Simulation summary

ZrTi3Ta2Ge4 (Amm2) was studied in optB88-vdW, where its formation energy from the elements equals -0.5 eV/atom.
Within PBEsol, ordered Ta0.5Nb1.5C (Pmn21) is found to have a formation energy from the elements of -0.6 eV/atom.